Simulation summary

According to HSE06, V_O defect in amorphous In-Zn oxide, In/Zn = 2/1 (168-atom sample no. 7) (remark: a learned potential made the glass; not checked against measurements; the RPA puts such levels lower in energy) has a transition level below conduction band (+2/0, between each charge's most stable site) of -0.47 eV.

According to HISS, interstitial O in a-InGaZnO4 at a reduced density of 5.53 g/cm³ (at a site where it rests at charge 0 as a peroxide ion, with O bonded to Ga at 1.91 Å, Zn at 2.02 Å, and O bonded to Zn at 1.90 Å, In at 2.20 Å) (remark: a learned potential made the glass; not checked against measurements, and a related check on crystals missed; one site in one model) has a transition level below conduction band (0/-2) of 1.50 eV and a transition level above valence band (0/-2) of 1.99 eV.

According to DD-PBE0, interstitial H in amorphous In-Zn-O with an In/Zn atomic ratio of 1/3 (153-atom sample no. 4) (remark: a learned potential made the glass; not checked against measurements) has a transition level below conduction band (+1/-1, between each charge's most stable site, counting only the hydride at -1) of -0.70 eV and a transition level below conduction band (+1/-1, between each charge's most stable site) of -0.68 eV.

According to DD-PBE0, O vacancy in amorphous In–Ga–Zn–O with a cation ratio In:Ga:Zn of 1:1:4 (156-atom sample no. 1) (remark: a learned potential made the glass; not checked against measurements) has a transition level below conduction band (+2/0, between each charge's most stable site) of 0.33 eV.

According to DD-PBE0, a-InGaZnO (In:Ga:Zn = 1:3:2) with one O atom replaced by N (mean over sites) (remark: a learned potential made the glass; not checked against measurements, and a related check on crystals missed) has a transition level below conduction band (+1/-1) of 1.69 eV and a transition level above valence band (+1/-1) of 2.27 eV.

According to DD-PBE0, interstitial O in amorphous In-Ga oxide (In:Ga = 1:5) (at a site where it rests at charge 0 as a peroxide ion, with O bonded to Ga at 1.97 Å, Ga at 2.01 Å, and O bonded to Ga at 1.95 Å, In at 2.23 Å) (remark: a learned potential made the glass; not checked against measurements, and a related check on crystals missed; one site in one model) has a transition level below conduction band (0/-2) of 1.57 eV and a transition level above valence band (0/-2) of 2.82 eV.

According to HSE06, N on O's site in amorphous In-Ga-Zn oxide (In:Ga:Zn = 2:1:2) (at an O site originally bonded to Zn at 1.93 Å, Zn at 1.93 Å, In at 2.16 Å, In at 2.22 Å) (remark: a learned potential made the glass; not checked against measurements, and a related check on crystals missed; a single hole may be bound too weakly; one site in one model) has a transition level below conduction band (+1/0) of 0.88 eV, a transition level below conduction band (0/-1) of 1.02 eV, a transition level above valence band (+1/0) of 1.44 eV and a transition level above valence band (0/-1) of 1.30 eV.

At the HISS level, the Cl_O defect in a-In-Ga-O (In/Ga = 1/1) (at an O site originally bonded to Ga at 1.98 Å, Ga at 2.04 Å, In at 2.16 Å, In at 2.54 Å) (remark: a learned potential made the glass; not checked against measurements; one site in one model) shows a transition level below conduction band (+1/-1) of -1.14 eV.